First-principles data

When monoclinic Sn4PbSe5 (C2/m) (+1.2% (001) biaxial strain) is calculated with DFT-r2SCAN, the volume is 28 Å³ per atom.